[r2SCAN + SOC] gallium telluride Ga2Te5 in I4/m, No. 87, holes (remark: The undoped crystal's own electrons and holes change the coefficient by 10 μV/K or more up to 10¹⁸ per cm³ at 900 K, and the second set's often at heavier doping and lower temperature too. Those values hang on the gap, and on giving electrons and holes the same relaxation time. r2SCAN usually makes a gap too narrow. HSE06 gives these bands a gap of 1.44 eV): Seebeck coefficient α for a doping density of 1e+18/cm³ at room temperature = 631 μV K⁻¹, Seebeck coefficient α for a doping density of 1e+19/cm³ at room temperature = 433 μV K⁻¹, Seebeck coefficient α for a doping density of 1e+20/cm³ at room temperature = 236 μV K⁻¹, Seebeck coefficient α for a doping density of 1e+21/cm³ at room temperature = 57 μV K⁻¹
[HSE06 + SOC] barium aluminum telluride BaAl2Te4 in Cccm, No. 66, holes: Seebeck coefficient α for a doping density of 1e+18/cm³ at room temperature = 497 μV K⁻¹, Seebeck coefficient α for a doping density of 1e+19/cm³ at room temperature = 307 μV K⁻¹, Seebeck coefficient α for a doping density of 1e+20/cm³ at room temperature = 148 μV K⁻¹, Seebeck coefficient α for a doping density of 1e+21/cm³ at room temperature = 45 μV K⁻¹
[r2SCAN + SOC] AsGeSe in Pnna, No. 52, electrons: Seebeck coefficient α for a doping density of 1e+18/cm³ at room temperature = -531 μV K⁻¹, Seebeck coefficient α for a doping density of 1e+19/cm³ at room temperature = -336 μV K⁻¹, Seebeck coefficient α for a doping density of 1e+20/cm³ at room temperature = -167 μV K⁻¹, Seebeck coefficient α for a doping density of 1e+21/cm³ at room temperature = -56 μV K⁻¹
[HSE06 + SOC] Y2VO4(PO4) in I-4m2, holes: Seebeck coefficient α for a doping density of 1e+18/cm³ at room temperature = 712 μV K⁻¹, Seebeck coefficient α for a doping density of 1e+19/cm³ at room temperature = 514 μV K⁻¹, Seebeck coefficient α for a doping density of 1e+20/cm³ at room temperature = 317 μV K⁻¹, Seebeck coefficient α for a doping density of 1e+21/cm³ at room temperature = 140 μV K⁻¹
[r2SCAN + SOC] PSbSnZn in Cc, No. 9, electrons (remark: The undoped crystal's own electrons and holes change the coefficient by 10 μV/K or more up to 10¹⁸ per cm³ at 900 K, and the second set's often at heavier doping and lower temperature too. Those values hang on the gap, and on giving electrons and holes the same relaxation time. r2SCAN usually makes a gap too narrow. HSE06 gives these bands a gap of 0.91 eV): Seebeck coefficient α for a doping density of 1e+18/cm³ at room temperature = -282 μV K⁻¹, Seebeck coefficient α for a doping density of 1e+19/cm³ at room temperature = -153 μV K⁻¹, Seebeck coefficient α for a doping density of 1e+20/cm³ at room temperature = -82 μV K⁻¹, Seebeck coefficient α for a doping density of 1e+21/cm³ at room temperature = -41 μV K⁻¹
[HSE06 + SOC] AgCuHgGeS4 in I-4, electrons: Seebeck coefficient α for a doping density of 1e+18/cm³ at room temperature = -249 μV K⁻¹, Seebeck coefficient α for a doping density of 1e+19/cm³ at room temperature = -93 μV K⁻¹, Seebeck coefficient α for a doping density of 1e+20/cm³ at room temperature = -27 μV K⁻¹
[r2SCAN + SOC] barium palladium silicide BaPdSi in P213, No. 198, electrons (remark: The undoped crystal's own electrons and holes change the coefficient by 10 μV/K or more up to 10²¹ per cm³ at 300 K, up to 10²¹ at 600 K and up to 10²¹ at 900 K, and the second set's often at heavier doping and lower temperature too. Those values, of which some even have their sign reversed, hang on the overlap, and on giving electrons and holes the same relaxation time. HSE06 gives these bands no gap): Seebeck coefficient α for a doping density of 1e+18/cm³ at room temperature = 8 μV K⁻¹, Seebeck coefficient α for a doping density of 1e+19/cm³ at room temperature = 8 μV K⁻¹, Seebeck coefficient α for a doping density of 1e+20/cm³ at room temperature = 8 μV K⁻¹, Seebeck coefficient α for a doping density of 1e+21/cm³ at room temperature = 7 μV K⁻¹
[r2SCAN + SOC] Bi2Si3O9 in P63/m, electrons: Seebeck coefficient α for a doping density of 1e+18/cm³ at room temperature = -554 μV K⁻¹, Seebeck coefficient α for a doping density of 1e+19/cm³ at room temperature = -357 μV K⁻¹, Seebeck coefficient α for a doping density of 1e+20/cm³ at room temperature = -172 μV K⁻¹, Seebeck coefficient α for a doping density of 1e+21/cm³ at room temperature = -56 μV K⁻¹